{"formula": "Cr4GeC2As", "sg": "P-6m2", "xc": "AM05", "calculated band gap [eV]": 0.00}